amorphous HfO2 surface with an OH density of 6.7 nm⁻², reaction [C6H6N]* + HfCpCl3 → Cl* + [C6H6N]Hf(C5H5)Cl2 (HfCpCl3 = trichloro(cyclopentadienyl)hafnium) at a full inhibitor layer of aniline (bound by aniline + OH* → C6H6N* + H2O; 4.2 per nm²), cell footprint 1.19 nm² / HSE06-D3(BJ)//r2SCAN+rVV10 (remark: not checked against measurements; one patch of a glass that a learned potential made) / apparent activation energy relative to the separated reactants 0.68 eV / barrier height measured from the adsorbed state 1.39 eV / E(adsorbed products) − E(separated reactants) -0.88 eV / reaction energy including product desorption, relative to the separated reactants 0.09 eV
bare TiN(100) slab, SiH3(NSi2H6) adsorbed on a full inhibitor layer of butanethiol (bound by BuSH → C4H9S* + ½ H2; 5.6 per nm²), less one molecule per cell,, cell footprint 1.78 nm² / rev-vdW-DF2//r2SCAN+rVV10 (remark: not checked against measurements; its electronic state is in doubt; the reference layer relaxed to a lower form) / adsorption energy for molecular (undissociated) adsorption, negative if favorable -0.38 eV
bare tungsten(110), reaction WOCl4 → WOCl4* (between the inhibitors) at a full inhibitor layer of butanethiol (bound by BuSH → C4H9S* + ½ H2; 6.1 per nm²), less one molecule per cell,, cell footprint 1.48 nm², gas pressure set to 10 Pa / transition-state theory on r2SCAN+rVV10 (remark: not checked against measurements; a lower path may exist; from a constrained structure, not a true saddle; its electronic state is in doubt; the inhibitors move aside, over an unknown barrier; the reference layer relaxed to a lower form; the top may be a constrained point on the way into the layer; with estimated vibrations) / log10 of the rate constant of the reverse reaction in s⁻¹ at 400 °C 0.5 / log10 of the reaction probability at 400 °C 0.0
bare copper(111), reaction Ru(EtCp)2 → C14H17Ru* + H* (by C-H scission; Ru(EtCp)2 = bis(ethylcyclopentadienyl)ruthenium) at a full inhibitor layer of imidazole (bound by imidazole → C3H3N2* + ½ H2; 6.1 per nm²), less one molecule per cell,, cell footprint 1.48 nm², gas pressure set to 10 Pa / transition-state theory on rev-vdW-DF2//r2SCAN+rVV10 (remark: not checked against measurements; with estimated vibrations) / Arrhenius activation energy of the reaction from the adsorbed state at 250 °C 2.07 eV / lg(k/s⁻¹) for the reaction starting from the adsorbed state, 250 °C -6.1 / log10 of the rate constant of the reverse reaction in s⁻¹ at 250 °C 4.6 / log10 of the reaction probability at 250 °C -19.5
amorphous SiO2 with 4.1 OH per nm², MoCl5 adsorbed on a full inhibitor layer of benzoic acid (bound by PhCOOH + OH* → C7H5O2* + H2O; 3.4 per nm²), 1.45 nm² cell, gas at 10 Pa / transition-state theory on rev-vdW-DF2//r2SCAN+rVV10 (remark: not checked against measurements; one patch of a glass that a learned potential made; the slab has a lower form; with estimated vibrations) / log10(equilibrium coverage) of the molecularly adsorbed species at 400 °C, as a fraction of sites and with reactions neglected -8.7
bare ruthenium(0001), tris(acetylacetonato)rhodium adsorbed on a full inhibitor layer of (dimethylamino)trimethylsilane (bound by SiMe3(NMe2) → SiC5H14N* + ½ H2; 1.9 per nm²), cell footprint 1.57 nm² / r2SCAN+rVV10 (remark: not checked against measurements) / adsorption energy for molecular (undissociated) adsorption, negative if favorable -0.86 eV